PBEsol predicts that the band of the bend of OH bonded to Si (mixed with the Si-O stretch of OH bonded to Si; motion of the slab's own bonds; 4 modes per cell) at the reacting site before the step La-O-H* + HfCl4 → La-O-HfCl3* + HCl (earlier: LaCp3 binds at O-H and loses Cp as CpH, then H2O replaces the grafted group's Cp with OH, releasing CpH (twice)) on α-cristobalite SiO2(101) with a single-silanol density of 4.9 nm⁻² (cell covering 1.6 square nanometres) (remark: not checked against measurements; other bonds also changed, which the equation doesn't show; rough, from few k-points) has an infrared intensity (per cell, summed over both in-plane directions) of 310 km/mol.
r2SCAN+rVV10 predicts that the band of the umbrella of CH3 bonded to Si (3 modes per cell) at the reacting site after the step SiMe3(NMe2) → SiMe3* + NMe2* on bare buckled-dimer Si(100)-p(2×2) surface (cell covering 1.2 square nanometres) (remark: not checked against measurements; the product may have lower forms) has an infrared intensity (per cell, field normal to the surface) of 7.1 km/mol.
PBEsol gives the band of the rock of CH3 bonded to Al (the lower in wavenumber of 2 such; 2 modes per cell) at the reacting site after the step O-H* + AlMe3 → O-AlMe2* + CH4 on amorphous InGaZnO4 with 6.9 OH/nm² (cell covering 1.2 square nanometres) (remark: not checked against measurements; one small patch, and a learned potential made the glass; the product may have lower forms) an infrared intensity (per cell, field normal to the surface) of 8.3 km/mol.
rev-vdW-DF2 predicts that the band of the antisymmetric deformation of CH3 bonded to C (4 modes per cell) at the reacting site after the step AlMe2(OiPr) → AlMe(OiPr)* + Me* on bare Mo(110) surface (cell covering 1.1 square nanometres) (remark: not checked against measurements; the product may have lower forms) has an infrared intensity (per cell, field normal to the surface) of 5.7 km/mol.
rev-vdW-DF2 predicts that the band of the skeletal bend at C bonded to three C and Ru (the lower in wavenumber of 2 such; one mode per cell) at the reacting site after the step O-H* + Ru(EtCp)2 → O-Ru(EtCp)* + EtCpH on hydroxylated α-Al2O3(0001) surface with 15.3 bridging OH groups per nm² (cell covering 1.4 square nanometres) (remark: not checked against measurements; the product may have lower forms) has an infrared intensity (per cell, field normal to the surface) of 6.3 km/mol.
PBEsol gives the band of the C-C stretch of CH2 bonded to C and Si (mixed with the rock of CH3 bonded to C; wag of CH2 bonded to C and Si; the higher in wavenumber of 2 such; one mode per cell) at the reacting site after the step O-H* + Si(nPr)Cl3 → O-Si(nPr)Cl2* + HCl on hydroxylated m-HfO2(-111) with 2.3 terminal and 2.3 bridging OH groups per nm² (cell covering 1.3 square nanometres) (remark: not checked against measurements; the product may have lower forms) an infrared intensity (per cell, field normal to the surface) of 7.1 km/mol.